Calculated properties

Task: estimate the rev-vdW-DF2//r2SCAN+rVV10 result for the reaction O-H* + (O)2Al(OiPr)* → (O)3Al* + iPrOH (later ligand exchange; following O-H* + AlMe2(OiPr) → O-AlMe(OiPr)* + CH4 and then O-H* + O-AlMe(OiPr)* → (O)2Al(OiPr)* + CH4; the grafted Al is bonded to two O, one OH and one Si of the surface) on OH-terminated amorphous SiO₂ (4.1 OH/nm²) (lateral cell area of 1.45 nm²) (remark: r2SCAN+rVV10 missed its lab check on barriers; one patch of a glass that a learned potential made).
Answer: activation barrier 0.39 eV, reverse barrier (from the adsorbed products) 0.22 eV and overall barrier (largest rise from any state to a later one, desorption included) 2.29 eV

Task: estimate the rev-vdW-DF2//r2SCAN+rVV10 result for the reaction O-H* + Ru(cymene)(chd) → O-Ru(cymene)(chd·H)* (Ru(cymene)(chd) = (1,3-cyclohexadiene)(p-cymene)ruthenium) on a-HfO₂ with a surface OH coverage of 6.7 per nm² (slab cell with a surface area of 1.19 nm²) (remark: r2SCAN+rVV10 missed its lab check on barriers; a lower path may exist; one patch of a glass that a learned potential made).
Answer: activation barrier (from the adsorbed state) 1.08 eV and transition-state energy (relative to the separated reactants) -0.08 eV

Q: What does r2SCAN+rVV10 give for the etch step (*Si)3Si(CH3) + HCl(g) → (*Si)2SiCl(CH3) + *SiH (HCl breaking the Si-Si back bond) on Si(111), with one CH3 on each top Si atom (1.15 nm² cell) (remark: this method missed its lab check on barriers)?
A: The activation barrier (from the adsorbed state) is 2.09 eV, the transition-state energy (relative to the separated reactants) is 1.95 eV and the reverse barrier is 1.01 eV.

Task: estimate the r2SCAN+rVV10 result for the reaction F* + H* → HF(g) (recombinative desorption) at neighbouring atoms of two dimers in one row (Ge-F and Ge-H) on otherwise clean Si(001)-(2×1) surface (lateral cell area of 2.36 nm²) (remark: this method missed its lab check on barriers; a state with two lone dangling bonds may have a lower, spin-polarized form).
Answer: activation barrier 1.61 eV and reverse barrier (from the adsorbed products) 0.40 eV

Q: What does RPBE//r2SCAN+rVV10 give for the reaction benzotriazole → C6H5N3* (with its ring open) on bare Cu(111) slab (slab cell with a surface area of 0.88 nm²) (remark: r2SCAN+rVV10 missed its lab check on barriers)?
A: The activation barrier (from the adsorbed state) is 1.38 eV and the transition-state energy (relative to the separated reactants) is 1.85 eV.

Task: estimate the rev-vdW-DF2//r2SCAN+rVV10 result for the etch step (*N)2(*NH)SiF + H2O(g) + H2O(g) → (*N)2SiF(OH)···*NH2 + H2O(g) (H2O adding across the Si-N back bond (to *NH), with a second H2O as the proton's relay) on (0001) surface of β-Si₃N₄ with 6.0 NH₂ nm⁻² and 6.0 NH nm⁻² (A = 1.50 nm² per surface cell) (remark: r2SCAN+rVV10 missed its lab check on barriers; a lower path may exist).
Answer: activation barrier (from the adsorbed state) 1.69 eV, transition-state energy (relative to the separated reactants) 0.80 eV and reverse barrier (from the adsorbed products) 0.61 eV

Task: estimate the r2SCAN+rVV10 result for the reaction C4H9S* + H2O → BuSH + OH* at a full inhibitor layer of butanethiol (bound by BuSH + OH* → C4H9S* + H2O; 3.0 per nm²) on hydroxylated m-ZrO₂(1̄11) with 4.5 × 10¹⁴ bridging OH/cm² (slab cell with a surface area of 1.33 nm²) (remark: this method missed its lab check on layers' densities and losses).
Answer: activation barrier (from the adsorbed state) 0.58 eV, transition-state energy (relative to the separated reactants) -0.34 eV, reaction energy (from the separated reactants to the adsorbed products) -0.50 eV, reaction energy (from the separated reactants to the separated products) 0.52 eV and desorption energy of the gaseous product 1.02 eV

Q: What does r2SCAN+rVV10 give for the reaction H2O → OH* + H* (dissociative adsorption) on uncovered W(110) surface (lateral cell area of 1.13 nm²) (remark: this method missed its lab check on barriers)?
A: The activation barrier (from the adsorbed state) is 0.45 eV, the transition-state energy (relative to the separated reactants) is -0.41 eV and the reverse barrier is 1.75 eV.

Q: What does optB88-vdW//r2SCAN+rVV10 give for the reaction [C2H3O2]* + Mo(C6H6)2 → [C2H3O2]Mo(C6H6)* + C6H6 at a full inhibitor layer of acetic acid (bound by AcOH → C2H3O2* + ½ H2; 5.6 per nm²) on clean TiN(100) surface (slab cell with a surface area of 1.78 nm²) (remark: not checked against measurements; from a constrained structure, not a true saddle)?
A: The activation barrier (from the adsorbed state) is 3.67 eV.

Task: estimate the ωB97M-V//r2SCAN+rVV10 result for the reaction Ga(CH3)3(g) + H* → Ga(CH3)2* + CH4(g) (exchange with a surface group; the molecule's C atom bonds to the surface group's H atom, and the rest of the molecule stays on the surface) at a surface N atom on H-covered GaN(000-1) (H on three top atoms in four, 1.05 nm² cell) (remark: not checked against measurements).
Answer: activation barrier (from the adsorbed state) 1.67 eV, transition-state energy (relative to the separated reactants) -0.16 eV and reverse barrier (from the adsorbed products) 1.02 eV

Q: What does r2SCAN+rVV10 give for the reaction H* + H* → H2(g) (recombinative desorption) at neighbouring atoms of two dimers in one row (Si-H and Si-H) on H-terminated Si₀.₂₅Ge₀.₇₅(001)-(2×1) (lateral cell area of 2.51 nm²) (remark: this method missed its lab check on barriers; one random arrangement of the alloy)?
A: The activation barrier is 2.38 eV, the reverse barrier (from the adsorbed products) is 0.09 eV and the overall barrier (largest rise from any state to a later one, desorption included) is 2.38 eV.

Task: estimate the rev-vdW-DF2//r2SCAN+rVV10 result for the reaction OctPO3H2 → C8H18O3P* + H* (by C-H scission; OctPO3H2 = octylphosphonic acid) on bare Mo(110) slab (slab cell with a surface area of 1.54 nm²) (remark: r2SCAN+rVV10 missed its lab check on barriers; crowded by its periodic images).
Answer: activation barrier (from the adsorbed state) 0.73 eV

Q: What does HSE06-D3(BJ)//r2SCAN+rVV10 with a ωB97M-V cluster correction give for the reaction SiHCl3(g) → SiHCl2* + Cl* (dissociative adsorption; SiHCl2 goes to the As atom and Cl to the Si atom) at the two atoms of one dimer (bare Si and bare As) on Si(001)-(2×1) with all other surface sites capped by H (lateral cell area of 2.36 nm²) (remark: r2SCAN+rVV10 missed its lab check on barriers)?
A: The activation barrier (from the adsorbed state) is 1.03 eV, the transition-state energy (relative to the separated reactants) is 0.56 eV and the overall barrier (largest rise from any state to a later one) is 1.03 eV.

Q: What does HSE06-D3(BJ)//r2SCAN+rVV10 give for the reaction O-H* + Hf(NO3)4 → O-Hf(NO3)3* + HNO3 on Cu₂O(100) with 5.6×10¹⁴ cm⁻² bridging OH (copper native oxide model) (slab cell with a surface area of 1.43 nm²) (remark: r2SCAN+rVV10 missed its lab check on barriers)?
A: The activation barrier (from the adsorbed state) is 0.53 eV and the transition-state energy (relative to the separated reactants) is -1.17 eV.

Q: What does RPBE//r2SCAN+rVV10 give for the etch step *Al + *OH + HF(g) → *Al-F + H2O(g) (HF turning OH into H2O) on hydroxylated Al₂O₃(0001) facet (alpha phase, bridge-site OH at 15.3 per nm²) (A = 1.37 nm² per surface cell) (remark: not checked against measurements; a lower path may exist)?
A: The activation barrier (from the adsorbed state) is 1.50 eV, the transition-state energy (relative to the separated reactants) is 0.94 eV and the reverse barrier (from the adsorbed products) is 1.95 eV.

Task: estimate the HSE06-D3(BJ)//r2SCAN+rVV10 result for the etch step (*NH)(*O)SiF2 + HF(g) → (*O)SiF3···*NH2 (HF adding across the Si-N back bond; once the site has reacted with 1 HF) on a-Si₂N₂O with coverages of 1.7 nm⁻² for NH₂, 3.4 nm⁻² for OH and 3.4 nm⁻² for NH (Si center with initial d(Si–F) = 1.58, 1.60 Å, d(Si–O) = 1.62 Å and d(Si–N) = 1.68 Å, cell area 1.18 nm²) (remark: r2SCAN+rVV10 missed its lab check on barriers; a higher saddle may lie on the way; its edge-sharing tetrahedra may be unusually reactive; one patch of a glass that a learned potential made; one site of one small amorphous model; the surface is metastable, as it has a lower form).
Answer: activation barrier (from the adsorbed state) 1.26 eV, transition-state energy (relative to the separated reactants) 0.52 eV and reverse barrier 0.88 eV